formula; space group; system; method; remark; result
Ta5NbW3Ru3; Pm, no. 6; -; vdW-DF3-opt1; doubtful: the average over energy may be far from the value at the Fermi level itself, and can even change the other way; density of states N(E) averaged over approximately EF ± 0.4 eV 0.506 states/eV per atom
Ga4Al2N5P; R3; neutral N vacancy (site 1 of 3), 24-atom cell; DFT (r2SCAN); -; "M_tot per cell 0.998 μ_B; largest local spin magnetic moment μ_spin 0.075 μ_B"
TiNbWAl5; P4/mmm, no. 123; point defect Zn_Al (next to 6 Al, 2 Nb, 2 Ti and 2 W), substituted fraction x = 1/20; DFT (PBEsol); -; density of states N(E) averaged over approximately EF ± 0.4 eV 0.554 states/eV per atom
Rb4KH5; R-3m; neutral Rb vacancy (site 2 of 2), 40-atom cell, from the pure elements; SevenNet-0 (machine-learned potential); -; formation energy 1.27 eV
LaPtGe2; Cmcm; (001) surface, 6.6 Å film; DFT (r2SCAN); -; density of states N(E) averaged over approximately EF ± 0.2 eV 0.740 states/eV per atom
EuCuSb; P63/mmc, no. 194; point defect Ge_Sb, substituted fraction x = 1/8; DFT (r2SCAN); doubtful; density of states N(E) averaged over approximately EF ± 0.4 eV 2.380 states/eV per atom
Mg5SbZn3S9; P1, no. 1; intermediate pair configuration; DFT (PBEsol); doubtful: the cell, or its vacuum, may be too small for this result; defect pairing energy (negative when pairing is favourable) -0.302 eV
Ca5Ag4Zn; -; (101) thin film, approximately 7 Å thick, {510} in cubic notation, with lithium replacing the outermost silver; DFT (r2SCAN); -; density of states N(E) averaged over approximately EF ± 0.2 eV 0.772 states/eV per atom
ordered Cd0.8Hg0.2Se0.4Te0.6; R3m, no. 160; -; DFT (r2SCAN); -; E_f -0.54 eV atom⁻¹
SrMnGe(100); P4/nmm, no. 129; film thickness 4.0 Å; DFT (PBEsol); -; surface energy σ 1.10 J/m2
ordered In0.5Al0.5P0.5Sb0.5(010); Cc, no. 9; film thickness 12.7 Å; TASK; -; EA 3.50 eV
Ti2MoMn3(110); P4/mmm, no. 123; film thickness 4.2 Å; DFT (r2SCAN); doubtful; total magnetic moment per atom 0.85 μB per atom
Ba4Zr3O10; I4/mmm, no. 139; point defect Cs_Ba (9-fold site), substituted fraction x = 1/8; DFT (PBEsol); -; "M_tot per cell 1 μ_B; largest local spin magnetic moment μ_spin 0.242 μ_B"
HfSi2C3; Imm2, no. 44; -; hybrid DFT (HSE06); -; E_f -0.12 eV atom⁻¹
SrPtCuAl5(010); Imm2, no. 44; film thickness 18.2 Å; DFT (PBEsol); -; density of states N(E) averaged over approximately EF ± 0.2 eV 0.310 states/eV per atom
ordered Sn0.125Si0.875C; Pmm2, no. 25; -; HISS+SOC; -; K0 231 GPa